First-principles data

Si(111) whose top-layer Si atoms each carry one H, etch step (*Si)GeH(OH)2 + HF(g) → *SiH + GeHF(OH)2(g) (HF breaking the last Ge-Si back bond), 1.15 nm² cell / transition-state theory on r2SCAN+rVV10 (remark: this method missed its lab check on barriers) / log10 of the rate of crossing the barrier in s⁻¹ (from the gas at 1 Torr, per free site, 25 °C): -18.6 / log10 of the rate of crossing the barrier in s⁻¹ (from the gas at 1 Torr, per free site, 250 °C): -9.6 / log10 of the rate of crossing the barrier in s⁻¹ (from the gas at 1 Torr, per free site, 600 °C): -4.7 / log10 of the rate constant of crossing the barrier in s⁻¹ (from the adsorbed state, 25 °C): -17.0 / log10 of the rate constant of crossing the barrier in s⁻¹ (from the adsorbed state, 250 °C): -4.3 / log10 of the rate constant of crossing the barrier in s⁻¹ (from the adsorbed state, 600 °C): 2.6